an extra N atom in amorphous W4N (in one cell, at the most stable site, with nearby atoms W 2.03, W 2.04, W 2.05, W 2.05, W 2.16 Å away, without zero-point energy) was studied in DFT (r2SCAN) (remark: not checked against measurements; a learned potential made the glass), where its ΔE_sol per atom from N2(g) at the lowest-energy site equals -1.58 eV.
Within hybrid DFT (HSE06), a defect pair of gallium substituting for hafnium and hydrogen at an interstitial site in HfZrO4 (space group No. 7) (polar orthorhombic phase, Hf and Zr in alternate (001) planes, charge +1, spin 1/2, about C1 symmetry, nucleus: O with 2 Hf at 2.10 to 2.18 Å, 1 Zr at 2.25 Å and 1 O at 2.27 Å, 2.27 Å from the atom with the most spin) (remark: a lower, rearranged state exists) is found to have a principal component of A(¹⁷O) with the smallest absolute value of 2.88 MHz, a principal component of A(¹⁷O) with the second-largest magnitude of 4.15 MHz, a ¹⁷O principal hyperfine coupling constant (largest in magnitude) of -182 MHz and an A_iso^core(¹⁷O) of 53.3 MHz.
Palladium substituting for aluminum in InAlP2 (space group No. 115) was studied in DD-RSH-CAM, where its nearest-neighbour Pd–P distance, charge state +1 equals 2.32 angstrom, its distance of the Pd atom from the lattice site, charge +1 equals 0.27 angstrom, its nearest-neighbour Pd–P distance, charge state 0 equals 2.33 angstrom, its distance of the Pd atom from the lattice site, charge 0 equals 0.26 angstrom, its nearest-neighbour Pd–P distance, charge state -1 equals 2.38 angstrom and its distance of the Pd atom from the lattice site, charge -1 equals 0.01 angstrom.
gaseous HfCl3(NC4H8) (name: trichloro(pyrrolidino)hafnium) was studied in G0W0@ωB97X-D3(BJ)//ωB97X-D3(BJ) (remark: not checked against measurements), where its negative of the energy of occupied level 13 relative to vacuum, counted from the highest, degenerate levels grouped equals 15.5 eV, its negative of the energy of occupied level 14 relative to vacuum, counted from the highest, degenerate levels grouped equals 16.6 eV, its negative of the energy of occupied level 15 relative to vacuum, counted from the highest, degenerate levels grouped equals 17.2 eV, its negative of the energy of occupied level 16 relative to vacuum, counted from the highest, degenerate levels grouped equals 19.7 eV, its negative of the energy of occupied level 17 relative to vacuum, counted from the highest, degenerate levels grouped equals 19.7 eV and its negative of the energy of occupied level 18 relative to vacuum, counted from the highest, degenerate levels grouped equals 24.0 eV.
Within rev-vdW-DF2, Cl/IrSi(011) (Si-terminated surface) (b < a < c setting, Cl coverage 1.3 nm⁻², lowest-energy site) is found to have a lowest of the three vibrational frequencies of Cl (host atoms fixed) of 72 cm⁻¹, a ν_mid(Cl) (middle of 3 modes, fixed host) of 86 cm⁻¹ and a vibrational wavenumber of Cl in the frozen host (highest of its three modes) of 328 cm⁻¹.
Within rev-vdW-DF2, SiH3CH3* → SiH2CH3* + H* on Si-terminated PtSi(011) (b < a < c) with 5.1 F nm⁻² preadsorbed (surface cell area 1.58 nm²) (remark: this method missed its lab check on clean surfaces' barriers) is found to have an activation energy of the reverse reaction from the separately adsorbed products of 0.35 eV.
Within B3LYP-D4/C-PCM, the 2nd TS of Hf-O scission in HfO2 wet etching (etchant HF, water solvent, cluster model HfF3-OHf(OH)3) (3 further explicit waters, etchant at 1 mol/L, a path on which the metal first binds the new group; at this point: Hf-O breaks) is found to have an interatomic distance r(Hf-O) for the bond to the departing group of 3.220 angstrom and an imaginary-mode frequency νi (magnitude) of 98 cm⁻¹.
Within r2SCAN-D4//ωB97X-D3(BJ), the exchange reaction BH2CH3(g) + SiH4(g) → BH3(g) + SiH3CH3(g) (remark: not checked against measurements) is found to have an activation enthalpy at 298 K relative to the separated reactants on the singlet surface of 58.4 kJ mol⁻¹.
An O atom (bonded to 3 Ga; 3.20 Å from the defect) at interstitial H (charge -1; as a hydroxyl; nearest metals Ga at 2.4 Å, Ga at 2.7 Å, Ga at 2.7 Å, Zn at 2.7 Å and Zn at 2.7 Å) in amorphous oxide with a metal composition of In:Ga:Zn = 1:3:2 was studied in DFT (r2SCAN) (remark: not checked against measurements; a learned potential made the glass; metals trap two of the electrons, and in HSE06 such forms are almost never as stable as charge +1; includes a lasting rearrangement of the glass; without the cell's charged background, about 0.2 eV higher per unit of positive charge; with the core hole its sign may differ), where its initial-state ΔBE(O 1s) vs. the O mean in the defect-free film equals 0.43 eV and its initial-state chemical shift of the O 1s XPS binding energy from the same atom's defect-free value equals -0.58 eV.
Within r2SCAN+rVV10, the band of the bend of OH bonded to Si (the lower in wavenumber of 2 such; 2 modes per cell) at the reacting site before the step O-H* + O-HfBr3* → (O)2HfBr2* + HBr (earlier: HfBr4 binds at O-H and loses Br as HBr) on amorphous SiO2 with 4.1 OH per nm² (1.5 nm² cell) (remark: such values missed their lab check in r2SCAN+rVV10; one small patch, and a learned potential made the glass) is found to have a lower end of the band's harmonic frequency range of 868 cm⁻¹ and a harmonic vibrational frequency of the band's highest mode of 874 cm⁻¹.
Within r2SCAN-D4//ωB97X-D3(BJ), the oxidative addition [Ir(Me-amd)(CO)2] + HI → [IrH(Me-amd)I(CO)2] in the gas phase (Me-amd: N,N'-dimethylacetamidinate) (remark: the same calculation in ωB97M-V missed its lab check on activation energies) is found to have an activation enthalpy at 298 K relative to the separated reactants on the singlet surface of -27.5 kJ mol⁻¹.
A defect pair of boron substituting for magnesium and boron substituting for magnesium in rock-salt MgO (charge +2, atom: O with 1 B at 1.38 Å and 3 Mg at 2.07 to 2.15 Å, 1.4 Å from the defect) was studied in r2SCAN ΔSCF (remark: such values missed their lab check), where its EB(O 1s) − EB(O 1s, perfect crystal) equals 2.23 eV, its initial-state contribution to the O 1s core-level shift relative to the perfect crystal equals 1.95 eV and its final-state contribution to the O 1s core-level shift relative to the perfect crystal equals 0.28 eV.
F⁻ attack on an InF2(H2O)-NHIn(OH)2(H2O) cluster representing InN with In–N bond rupture in aqueous medium (extra explicit waters: 3, etchant: 1 M, path: new group binds to the metal first) was studied in r2SCAN-D4/SMD//B3LYP-D4 (remark: this method missed its lab check; includes the metal's uptake of water; the metal may hold too few waters; forms with a further bridge, which can be much lower, were left out), where its Gibbs energy change ΔG for forming the prereaction complex from the separated reactants at 25 °C equals -56.7 kJ mol⁻¹, its G(TS1) − G(separated reactants) for In–F formation at 25 °C equals -26.0 kJ mol⁻¹, its G_rel of the intermediate after coordination of a new non-water ligand to the metal and before bond cleavage (25 °C, reference: separated reactants) equals -64.9 kJ mol⁻¹, its Gibbs energy of the In–N cleavage transition state (TS2) at 25 °C measured from the reactants at infinite separation equals 9.4 kJ mol⁻¹ and its ΔG of the product complex vs. separated reactants (25 °C) equals -71.9 kJ mol⁻¹.
the dissociation of aqueous [GaF3(H2O)3] into H⁺ and [GaF3(OH)(H2O)2]⁻ was studied in ωB97M-V/SMD//B3LYP-D4 with 12 explicit outer waters (remark: this method missed its lab check; the method's mean absolute error on like measurements is 1.6 log units), where its pK_a at 25 °C equals 7.2 and its ΔrG° at 25 °C equals 41.1 kJ mol⁻¹.
Within r2SCAN on HSE06 geometries, beryllium substituting for gallium in beta-Ga2O3 (space group No. 12) (defect charge 0, S = 1/2, Ga position (4 × O, d_avg = 1.84 Å), ~Cs point symmetry) is found to have a total net spin on beryllium atoms of -0.01 electrons, a total net spin on gallium atoms of -0.02 electrons and a total net spin on oxygen atoms of 1.03 electrons.
Molybdenum substituting for aluminum in α-Al2O3 (charge -1, spin 1, about C3 symmetry, nucleus: Mo with 6 O at 2.10 to 2.12 Å, part of the defect and with the most spin) was studied in r2SCAN on HSE06 geometries (remark: transition-metal guests' couplings missed their lab check; the orbital term is left out, and may be large), where its a_iso for molybdenum-95 equals 104 MHz and its anisotropic ⁹⁵Mo hyperfine constant b (A∥ = a + 2b) equals 13.8 MHz.
The band of the O-H stretch of OH bonded to Si (3 modes per cell) at the reacting site before the step O-H* + HfCl4 → O-HfCl3* + HCl on Si0.5Ge0.5(100), with OH on each dimer's Si and H on its Ge, on alternate sides of the row (1.2 nm² cell) was studied in r2SCAN+rVV10 (remark: one random arrangement of the alloy), where its lower end of the band's harmonic frequency range equals 3797 cm⁻¹ and its harmonic vibrational frequency of the band's highest mode equals 3804 cm⁻¹.
Selenium substituting for sulfur in zinc-blende CdS was studied in DD-RSH-CAM (remark: a charge may not be stable; a further charge may be stable), where its most positive thermodynamically stable charge state equals 2 e and its lowest stable charge state equals 0.00 e.
Within RPBE//rev-vdW-DF2, the reaction CH2NH* → CH2* + NH* on Si/Ti-terminated Ti5Si3(0001) (remark: the program warned about an electronic state) is found to have a forward activation barrier from the adsorbed reactant of 0.80 eV and a saddle-point energy with respect to the gaseous reactant of -1.00 eV.
Within DFT (r2SCAN), Zn-substituted InSb (F-43m, 3.12% Zn occupancy on the In site, 4.5×10²⁰ cm⁻³) (ordered neutral dopants, r2SCAN+rVV10 lattice parameters of the pristine host, spin-orbit coupling neglected) (remark: not checked against measurements) is found to have a penetration of the Fermi level into the valence band of 0.196 eV and a depth of the Fermi level below the CBM of 0.311 eV.
Be migration by the vacancy mechanism in TiAlN2 (space group I41/amd) (an ordered alloy, on N's site, paired with a vacancy of N) was studied in RPBE on r2SCAN geometries (remark: not checked against measurements), where its impurity–vacancy binding energy (positive if attractive) equals 0.50 eV.
a single oxygen vacancy with an added NH unit near the amorphous SiO2/amorphous InGaZnO4 heterointerface (at a depth of 1.6 Å in amorphous SiO2 from interface 1) was studied in TASK (remark: one site in one model; one charge is only metastable; the passivant doesn't stay bonded at the defect; the same calculation in HSE06 missed its lab check), where its +2/+1 trap level above the valence band edge of amorphous InGaZnO4 equals -0.74 eV, its +2/0 trap level above the valence band edge of amorphous InGaZnO4 equals -1.00 eV and its +1/0 trap level above the valence band edge of amorphous InGaZnO4 equals -1.25 eV.
An O atom (bonded to 2 Ga and 2 Zn; to 2 Ga and 1 Zn without the defect; 2.37 Å from the defect) at interstitial H (charge -1; as a hydroxyl; nearest metals In at 2.3 Å, Ga at 2.5 Å, Ga at 2.6 Å, Ga at 2.7 Å and Zn at 3.0 Å) in amorphous oxide with a metal composition of In:Ga:Zn = 2:3:1 was studied in DFT (r2SCAN) (remark: such values missed their lab check; a learned potential made the glass; metals trap two of the electrons, and in HSE06 such forms are almost never as stable as charge +1; includes a lasting rearrangement of the glass; the sign means little, as η is near 1), where its oxygen-17 quadrupolar coupling C_Q equals 3.29 MHz and its electric field gradient asymmetry parameter equals 0.99.
O at the Σ9 (114)[1-10] symmetric tilt boundary in body-centred cubic W (GB solute coverage = 1.17 atoms nm⁻²) was studied in DFT (PBEsol) (remark: the same calculation in r2SCAN missed its lab check), where its ΔE_seg of the lowest-energy segregation site vs. the most stable bulk W site (negative = favourable) equals -2.97 eV.